Computed values

| crystal | space group | case | theory | remark | result |
|---|---|---|---|---|---|
| TiSi | Pnma, no. 62 | F bound to the Si vacancy, F adjacent to 3 Ti, relative to the defect-free crystal and gas-phase F2, pure Si as reservoir for the removed Si | r²SCAN | not checked against measurements | solution energy (without zero-point energy) -1.32 eV; solution energy (with zero-point energy) -1.30 eV |
| Ta2C | P-3m1, no. 164 | Ru-on-Ta substitution (RuTa) | PBEsol on r2SCAN geometries | not checked against measurements | solution energy (against bulk Ru and bulk Ta) 1.59 eV |
| an extra Si atom in amorphous W2N | - | relaxed from the largest voids, mean over sites | PBEsol on r2SCAN geometries | not checked against measurements; a learned potential made the glass; the glass settled further at some sites | solution energy (against bulk Si) -0.05 eV |
| RhSi | Pnma | H trapped at a vacancy of Si, H next to 3 Rh, including the vacancy's formation, H taken from H2 gas, removed Si referred to the pure element | PBEsol on rescaled r2SCAN geometries | not checked against measurements | solution energy (without zero-point energy) 2.62 eV; solution energy (with zero-point energy from r2SCAN) 2.65 eV |